{"compound": "Ga2AlP2Bi", "space_group": "Imm2", "method": "BEEF-vdW", "ΔH_f [eV/atom]": -0.23}
{"compound": "lithium oxide Li2O", "space_group": "Pnma", "system": "uniaxial strain ∥ [010]: -1%", "method": "r2SCAN+D4", "energy difference ΔE with respect to the unstrained lattice [meV atom⁻¹]": 0.400, "uniaxial stress (+ tensile, − compressive) [GPa]": -1.727}
{"compound": "NbNi5", "space_group": "F-43m", "system": "at 6 GPa", "method": "r2SCAN+rVV10", "near-Fermi-level density of states (DOS, window half-width ≈ 0.2 eV) [states/eV per atom]": 0.679}
{"compound": "potassium iodide KI2", "space_group": "R-3m", "method": "GGA-PBEsol", "low-frequency dielectric constant": 13.0}
{"compound": "MgZn5Te6", "space_group": "P3m1", "method": "GGA-PBEsol", "remark": "without LO-TO splitting", "maximum zone-center phonon frequency (no LO-TO splitting) [cm⁻¹]": 288}
{"compound": "Pb3Sn3Se2Te4", "space_group": "C2/m", "system": "(010) in-plane biaxial strain of +3%", "method": "r²SCAN", "minimum optical phonon frequency ω_min at the Γ point (imaginary modes negative) [cm⁻¹]": -50.89}
{"compound": "hafnium tin titanium oxide Hf2SnTiO8", "space_group": "Cmm2", "method": "SevenNet-0 (machine-learned potential)", "average volume per atom [Å³ per atom]": 12.2}
{"compound": "calcium vanadium oxide Ca2V2O7", "space_group": "P-1", "system": "(001) in-plane biaxial strain of +1%", "method": "GGA-PBEsol", "remark": "without LO-TO splitting", "maximum zone-center phonon frequency (no LO-TO splitting) [cm⁻¹]": 919}
{"compound": "Ti4Ni3 intermetallic", "space_group": "P6/mmm", "method": "EAM (force field)", "bulk modulus [GPa]": 127}
{"compound": "TiNi2 intermetallic", "space_group": "Fd-3m", "method": "LDA", "average volume per atom [Å³ per atom]": 11.7}
{"compound": "strontium calcium cadmium sulfide SrCaCdS3", "space_group": "C2/c", "system": "in the SrCaMgS3 lattice", "method": "GGA-PBEsol", "remark": "without LO-TO splitting", "maximum zone-center phonon frequency (no LO-TO splitting) [cm⁻¹]": 295}
{"compound": "Ti6AgAu", "space_group": "Pm-3", "method": "r2SCAN-L", "average volume per atom [Å³ per atom]": 16.7}
{"compound": "Ag2Rh5 intermetallic", "space_group": "I4/mmm", "system": "uniaxial strain ∥ [001]: +3%", "method": "r2SCAN+D3(BJ)-ATM", "average volume per atom [Å³ per atom]": 14.7}
{"compound": "Cd2GeSiAs4", "space_group": "I-4", "system": "pressurized to 3 GPa", "method": "PET-OMAD-S (machine-learned potential)", "average volume per atom [Å³ per atom]": 23.3}
{"compound": "NbAsS", "space_group": "Immm", "method": "BEEF-vdW", "average volume per atom [Å³ per atom]": 17.9}
{"compound": "lithium aluminum rhodium oxide Li2AlRhO4", "space_group": "P2/m", "method": "GGA-PBEsol", "low-frequency dielectric constant": 15.9}